formula	space group	system	theory	remark	result
Zn3PbSe4	Pm-3m	-	GGA-PBEsol	-	optical reflectance for 589 nm light 51.54 %; refractive index at 589 nm 3.510; refractive index at 193 nm 1.127; imaginary part of the refractive index at 193 nm 1.864
Hf-Au-In compound Hf2Au2In	No. 136	-	vdW-DF-cx	doubtful: it includes the strain energy of another functional's geometry	ΔEf -0.47 eV/atom
YCr2O6	P-31m	(11-20) surface, 9.8 Å film	r²SCAN	-	largest on-site spin moment 1.806 μ_B
Au-Cu-Ag-In compound Au2Cu3AgIn8	No. 1	-	r²SCAN	-	atomic volume 20.7 Å³ per atom
Zr-Pt-Cu compound Zr4PtCu	No. 123	Al(Pt), 1 in every 4 substituted	HSE06	-	DOS within ~0.4 eV of EF 0.499 states/eV per atom
Co-Ni-Cu compound CoNi3Cu2	No. 164	(0001) slab, slab thickness = 6.1 Å	HSE06	doubtful	work function φ 5.14 eV
V-Pt-Ga compound VPtGa	No. 107	-	r²SCAN	-	DOS within ~0.2 eV of EF 0.760 states/eV per atom; mean carrier speed at the Fermi energy 2.430 10⁵ m/s
Pt2B (platinum boride)	No. 70	H(i)[0], 24-atom simulation cell, B-rich chemical potentials	HSE06	doubtful: it includes the strain energy of another functional's geometry	formation enthalpy 0.48 eV